DFT results

Formula, Space group, System, Theory, Remark, Result
HfNbCN, P3m1, "S substituting for N, 1 in 9", DFT-PBE, -, density of states within about 0.4 eV of the Fermi energy 0.223 states/eV per atom
Ba3N, P-31m, -, AM05, -, density of states within about 0.4 eV of the Fermi energy 0.630 states/eV per atom
Ga2AsSb, "R3m, no. 160", "neutral Ga-site vacancy (VGa) (next to 4 As), 32-atom simulation cell", DFT-PBEsol, -, density of states within about 0.4 eV of the Fermi energy 0.242 states/eV per atom
TaSi5C6, "P3m1, no. 156", -, MS2, "doubtful: the average over energy may be far from the value at the Fermi level itself, and can even change the other way", density of states within about 0.4 eV of the Fermi energy 0.175 states/eV per atom
CuInSnGeO6, "R3, no. 146", -, SCAN, -, density of states within about 0.4 eV of the Fermi energy 0.111 states/eV per atom
CoCu3, "Pm-3m, no. 221", -, DFT-PBE, doubtful, density of states within about 0.4 eV of the Fermi energy 1.053 states/eV per atom; electron spin polarization in an energy window around EF -70.36 %
WMo3N4, P-6m2, "neutral Mo-on-W antisite, 32-atom cell", RPBE, -, density of states within about 0.4 eV of the Fermi energy 0.431 states/eV per atom
LaOs4As12, Im-3, "Zn substituting for As, 1 in 24", DFT-PBE, -, density of states within about 0.4 eV of the Fermi energy 0.314 states/eV per atom
NbWS2Se2, P3m1, "In substituting for Nb, 1 in 4", PBE+D3(BJ), -, density of states within about 0.4 eV of the Fermi energy 0.284 states/eV per atom
Zr5Al2C3, "C2/m, no. 12", "neutral C-site vacancy (VC) (site 1 of 2), 30-atom simulation cell", DFT-r2SCAN, -, density of states within about 0.4 eV of the Fermi energy 0.380 states/eV per atom
Si3C, P-4m2, -, DFT-PBEsol, -, density of states within about 0.4 eV of the Fermi energy 0.150 states/eV per atom
fluorite-type NbH2, Fm-3m, "neutral H vacancy, 48-atom cell", DFT-PBEsol, -, density of states within about 0.4 eV of the Fermi energy 0.350 states/eV per atom
GeSb2Te4, R-3m, "Ga substituting for Ge, 1 in 4", DFT-PBEsol, -, density of states within about 0.4 eV of the Fermi energy 0.473 states/eV per atom
HfTaNb4N6, "Pm, no. 6", "O incorporated on the N sublattice (ON) (next to 1 Hf, 3 Nb and 2 Ta), substitution level 1/12", DFT-r2SCAN, -, density of states within about 0.4 eV of the Fermi energy 0.234 states/eV per atom
Cu3Sn, "P63/mmc, no. 194", "Pb incorporated on the Sn sublattice (PbSn), 16.7% Pb doping", PBEsol+D3(BJ), -, density of states within about 0.4 eV of the Fermi energy 0.266 states/eV per atom
ZrNbO4, P-4m2, -, DFT (LDA), doubtful, density of states within about 0.4 eV of the Fermi energy 0.499 states/eV per atom
tetragonal CrB, I41/amd, "(110) surface, 5.1 Å film", DFT-r2SCAN, -, density of states within about 0.4 eV of the Fermi energy 0.674 states/eV per atom
MgNi4S8, "R-3m, no. 166", -, DFT-r2SCAN, doubtful, density of states within about 0.4 eV of the Fermi energy 0.473 states/eV per atom
TaNbAl6, "C2/m, no. 12", "In incorporated on the Al sublattice (InAl) (next to 8 Al, 2 Nb and 2 Ta), substitution level 1/36", DFT-r2SCAN, -, density of states within about 0.4 eV of the Fermi energy 0.143 states/eV per atom
Zr2S3Se, "P3m1, no. 156", "neutral S-site vacancy (VS) (site 2 of 3), 24-atom simulation cell", DFT (LDA), doubtful, density of states within about 0.4 eV of the Fermi energy 0.392 states/eV per atom
Si4C, "I-4m2, no. 119", -, DFT-PBEsol, -, density of states within about 0.4 eV of the Fermi energy 0.122 states/eV per atom
ScTi3N4, "Pm-3m, no. 221", "Mg incorporated on the Ti sublattice (MgTi), substitution level 1/12", DFT-PBE, -, density of states within about 0.4 eV of the Fermi energy 0.362 states/eV per atom
Ta4NbC5, "R-3m, no. 166", "B incorporated on the C sublattice (BC) (site 2 of 3), 20% B doping", DFT (LDA), -, density of states within about 0.4 eV of the Fermi energy 0.328 states/eV per atom
WMo2TaN4, "P-6m2, no. 187", "Sn incorporated on the Mo sublattice (SnMo), substitution level 1/8", DFT-PBEsol, -, density of states within about 0.4 eV of the Fermi energy 0.333 states/eV per atom
Ti2NbTa2C5, C2/m, -, DFT-PBEsol, -, density of states within about 0.4 eV of the Fermi energy 0.316 states/eV per atom
NbMoS2Se2, "P3m1, no. 156", "Cl incorporated on the Se sublattice (ClSe) (next to 3 Mo), substitution level 1/8", GFN1-xTB (tight binding), "doubtful: the average over energy may be far from the value at the Fermi level itself, and can even change the other way", density of states within about 0.4 eV of the Fermi energy 0.514 states/eV per atom
Re2WMoO12, "P4mm, no. 99", -, DFT-PBEsol, -, density of states within about 0.4 eV of the Fermi energy 0.156 states/eV per atom
TaVO4, "Cmmm, no. 65", "Cl incorporated on the O sublattice (Cl(O)) (next to 1 Ta and 2 V), 6.25% Cl doping", DFT-r2SCAN, -, density of states within about 0.4 eV of the Fermi energy 0.253 states/eV per atom; electron spin polarization in an energy window around EF 88.32 %; total spin moment per cell 8.999 μ_B; maximum local spin moment 1.577 μ_B
SrGaAl2Si, P-3m1, "Sn substituting for Ga, 1 in 8", DFT-PBE, -, density of states within about 0.4 eV of the Fermi energy 0.318 states/eV per atom
MoReS3Se, "Pm, no. 6", "Cl incorporated on the S sublattice (ClS) (site 3 of 6), 16.7% Cl doping", rev-vdW-DF2, -, density of states within about 0.4 eV of the Fermi energy 0.416 states/eV per atom
TaNbRu2, P4/mmm, "Hf substituting for Ta, 1 in 8", DFT-PBE, -, density of states within about 0.4 eV of the Fermi energy 0.849 states/eV per atom
V4Zn5, I4/mmm, -, DFT-r2SCAN, "doubtful: the average over energy may be far from the value at the Fermi level itself, and can even change the other way", density of states within about 0.4 eV of the Fermi energy 0.587 states/eV per atom